H2S adsorbed on low-cristobalite SiO2(101) with a surface NH2 density of 4.9 nm⁻², adsorbed without dissociation, 0.61/nm²
functional: ωB97M-V//r2SCAN+rVV10
remark: not checked against measurements; the surface is metastable, as it has a lower form
adsorption energy E_ads (negative = exothermic): -0.42 eV